Compound & Symmetry & System & Theory & Remark & Result \\
\hline
CsSnSe3 & P-1 & F on Se's site, site 2i at 0.34 0.21 0.95, in the growth that favours it most & r2SCAN+rVV10 with HSE06 band edges & further charges may be stable & defect formation energy of the +1 charge state for E_F at the valence band edge -0.24 eV; defect formation energy of the -1 charge state for E_F at the valence band edge 2.81 eV \\
trigonal BaMg2P2 & P-3m1, no. 164 & La-on-Ba substitution, in the growth that favours it most & r2SCAN+rVV10 with HSE06 band edges & - & defect formation energy of the +1 charge state for E_F at the valence band edge -1.38 eV; defect formation energy of the 0 charge state for E_F at the valence band edge 0.38 eV \\
(LaxGd1−x)2O3 (x = 0.625) & Ia-3, no. 206 & chemically disordered alloy & r2SCAN & - & ΔH_mix 12.3 meV/atom; solid-solution interaction parameter W 0.131 eV per shared site; ρ 6.49 g cm⁻³; (V − V_Vegard)/V_Vegard -0.1 % \\
NdRh3Si2 & Imma & (110) surface, ending in half a plane of Rh over Si & r2SCAN & - & mean in-plane tensile surface stress 1.1 N/m \\
orthorhombic YAlS3 & Pnma, no. 62 & (121) surface, outermost layer 3 S, subsurface S, from the bulk band edges & r2SCAN & - & ionization potential 6.79 eV \\
trigonal Sr3P6O6N8 & P-3, no. 147 & interstitial H atom, in the growth that favours it most & r2SCAN with HSE06 band edges & - & formation energy with the Fermi level at midgap 1.56 eV \\
La3BiO3 & C2/m & (10-2) surface, ending in 2 O over O & r2SCAN & - & WF 2.91 eV \\
monoclinic MoSbOF9 & P21/c, no. 14 & (10-1) surface, outermost layer O, subsurface F, F (out of SbF2), Mo, 2 F, F, F, F, F, O, SbF (out of SbF2), F, SbF2 and Mo, from the bulk band edges & r2SCAN+rVV10 & - & conduction band minimum below the vacuum level 5.62 eV \\
Si & - & Al–vacancy pair moving on the Si sublattice, neutral, unpaired electrons: 1 & r2SCAN & - & 3D migration energy barrier E_m 1.59 eV \\
epsilon-Ag2V4O11 & C2/m, no. 12 & interstitial Ag, in equilibrium with the phases into which the crystal would decompose & r2SCAN with HSE06 band edges & - & defect formation energy of the +1 charge state for E_F at the valence band edge -0.73 eV; defect formation energy of the 0 charge state for E_F at the valence band edge 1.14 eV \\
elpasolite Cs2NaScF6 & - & interstitial F & HSE06 & - & (+/0) thermodynamic transition level above the valence band edge 1.08 eV; donor ionization energy (+/0) 8.36 eV; acceptor ionization energy (0/−) 2.77 eV; (0/−) thermodynamic transition level below the conduction band edge 6.67 eV \\
orthorhombic CuScHfS4 & Imma, no. 74 & N-on-S substitution, site 8h at 0 0.01 0.25 & DD-RSH-CAM & - & acceptor ionization energy (0/−) 0.01 eV; (0/−) thermodynamic transition level below the conduction band edge 1.18 eV \\